First-principles data

(10-11)-oriented NaIn2 surface (#191), 5.5 Å thick film by r²SCAN -> work function 3.4 eV